Simulation summary

compound; space group; functional; formation energy from the elements [eV/atom]
Li₃Ni₄Ge₄; I4̄3m, #217; r2SCAN; -0.3